Simulation summary

Crystal & Case & Theory & Remark & Result \\
\hline
amorphous indium gallium zinc oxide with an atomic ratio of In:Ga:Zn = 1:2:1 & In atom (bonded to 5 O and 1 H; to 6 O without the defect; 2.00 Å from the defect) at an O vacancy holding two H (charge 0; as two H on metals; the missing O was bonded to 3 In; nearest metals In at 2.1 Å, In at 2.1 Å, In at 2.1 Å, Ga at 3.2 Å and Zn at 3.7 Å) & HSE06 on r²SCAN geometries & such values missed their lab check, which had only other elements; a learned potential made the glass & ¹¹⁵In NMR quadrupolar coupling parameter C_Q 193 MHz \\
a-InGaZnO₄ (cooling rate 270 K/ps) & O atom (bonded to 3 In and 1 Ga; 2.78 Å from the defect) at interstitial H (charge -1; as H on metal; nearest metals Zn at 1.7 Å, In at 1.9 Å, Zn at 2.6 Å, Ga at 2.8 Å and Ga at 3.0 Å) & r2SCAN & such values missed their lab check; a learned potential made the glass; usually not the lowest form at this charge & ¹⁷O C_Q -2.87 MHz; asymmetry parameter of the nuclear quadrupole interaction 0.43 \\
monoclinic HfO₂ & Br_O, O site type: 3 × Hf at mean 2.08 Å, spin polarization 1 μB at q = +4 and 0 μB at q = +3 & HISS & it has rearranged away from the named sites; one charge is never the lowest (negative U); the host also self-traps holes; such values missed their lab check & Franck-Condon photoionization energy for hole release from charge +4 1.89 eV \\
SiO₂(101) (α-cristobalite, 4.9 single silanols/nm²) & band of the twist of CH2 bonded to two C (mixed with the rock of CH3 bonded to C; bend of CH bonded to two C and Ru; one mode per cell) at the reacting site after the step O-H* + Ru(EtCp)(dmpd) → O-Ru(EtCp)* + Hdmpd (dmpd = 2,4-dimethylpentadienyl), 1.6 nm² supercell & PBEsol & not checked against measurements; the product may have lower forms & IR band intensity per simulation cell (electric field along the surface normal) 1.1 km/mol \\
reaction MoH2Cp2(g) + 20/3 O3(g) → Mo(s) + 10 CO2(g) + 6 H2(g) & - & ωB97M(2) with measured sublimation enthalpies & the same calculation in ωB97M-V missed its lab check & heat of reaction at 298 K (ΔH) -54.96 eV \\
CH₃C(C)CC(CH₂)CH₂* + O* -> CH₃C(C)CC(CH)CH₂* + OH* on Ru (101̄5) & - & harmonic transition-state theory on r²SCAN+rVV10//rev-vdW-DF2 & the same calculation in rev-vdW-DF2 missed its lab check on barriers & log10 of the site-normalized forward rate constant in s⁻¹ at unit coverages, 200 °C -2.6; log10 of the site-normalized forward rate constant in s⁻¹ at unit coverages, 300 °C 0.2; log10 of the site-normalized forward rate constant in s⁻¹ at unit coverages, 400 °C 2.2; log10 of the reverse reaction rate per site in s⁻¹ at unit coverages and 300 °C 2.1 \\